First-principles data

PbLuCuSe2S [Pnma] / r2SCAN, of the electrons alone, at long wavelengths / refractive index: 2.931 / birefringence: 0.108
In4Sn [I4/m] / r2SCAN+rVV10 / mean absorption of a small sphere in water from 700 to 1350 nm: 1.1 μm² per μm³ / mean absorption of a small sphere in water from 400 to 700 nm: 3.8 μm² per μm³
AcOF [R-3m] / r²SCAN / volume: 17.8 Å³ per atom
Cs2S3 [Cmc21] / r2SCAN+rVV10 / hydrostatic piezoelectric coefficient: 0.7 pC/N / least principal strain coefficient in a field along the polar axis: -7.9 pC/N / largest piezoelectric shear coefficient: 16.0 pC/N / largest coupling of a shear thickness vibration: 1.6 %
MoO2Br2 [Cc] / r2SCAN+rVV10 / volume: 22.4 Å³ per atom
Na2LiTaS4 (sodium lithium tantalum sulfide) [I-42m] / HSE06 / theoretical least direct gap: 3.18 eV
ThIrGa intermetallic [P-62m] / r²SCAN / formation energy: -0.98 eV per atom
InCl (indium chloride) [Cmcm] / r²SCAN / formation energy: -0.98 eV per atom; vs lab value: InCl (P213): formation enthalpy = -186 kJ/mol, or -0.964 eV/atom (298 K)